- reduced-density amorphous InGaZnO4 (ρ = 5.24 g cm⁻³), O vacancy (charge +1; the missing O was bonded to 1 In and 2 Zn; nearest metals Zn at 2.1 Å, Zn at 2.2 Å, In at 2.2 Å, Zn at 3.5 Å and In at 5.0 Å): hybrid DFT (HSE06) (remark: not checked against measurements; a learned potential made the glass) ΔE vs. the mean of the q+1 and q−1 charge states (state q never stable if ΔE > 0) 1.28 eV